Ag₂HfO₆W (space group Fm-3m) was studied in DFT (PBEsol), where its formation energy equals -1.89 eV/atom.

Within DFT (PBEsol), AsO₁₆P₃Sc₂V₂ (space group Cm) (spins ferromagnetic) is found to have a magnetic moment of 0.17 μB/atom.

Within PET-OMat-S (machine-learned potential), BPdPt (space group P2/m) (+2.25% biaxial strain in the (001) plane) is found to have a volume of 13.3 Å³/atom.

Ag₂Ga₂ScSr (space group P-3m1) (+2.25% uniaxial strain along [0001]) was studied in TPSS, where its density of states within about 0.2 eV of the Fermi level equals 0.537 states/eV per atom, its energy relative to the unstrained cell equals 2.467 meV/atom and its uniaxial stress, positive in tension equals 1.881 GPa.

Within MVS, InNi₉Sn₂ (space group P4/mmm) is found to have a density of states within about 0.4 eV of the Fermi level of 0.832 states/eV per atom, a spin polarisation near the Fermi level of -34.18 % and a largest spin moment on one atom of 0.354 μB.

Within r2SCAN meta-GGA, Mg₂O₄Ti (space group Imma) is found to have a volume of 10.7 Å³/atom.

UO3 (space group P212121) (+3.6% shear strain between [100] and [010]) was studied in r2SCAN meta-GGA, where its energy relative to the unstrained cell equals 5.266 meV/atom and its shear stress equals 3.429 GPa.

Ru2AgCu5 (space group P3m1) (+3% uniaxial strain along [0001]) was studied in DFT (PBEsol), where its volume equals 12.9 Å³/atom.

Within BEEF-vdW, ScSn2TaO6 (space group Fm-3m) is found to have an electron effective mass of 0.28 m_e.

Within HSE06 hybrid DFT, SSeSnZn (space group P6₃mc) (-1% biaxial strain in the (0001) plane) is found to have a theoretical smallest direct gap of 1.468 eV.

Within DFT (PBEsol), Ag4C4N4Te3S (space group Pm) is found to have an onset of strong absorption (10 per μm) of 2.675 eV, a reflectance at 589 nm of 20.16 %, a refractive index at 589 nm of 2.619, a refractive index at 193 nm of 1.725 and an extinction coefficient at 193 nm of 1.091.

Ga₂GeMgO₆ (space group R3) (on the lattice of MgGa2SnO6) was studied in r2SCAN meta-GGA, where its hole mass (harmonic mean over directions) equals 1.960 m_e and its median energy of the optical transitions equals 10.06 eV.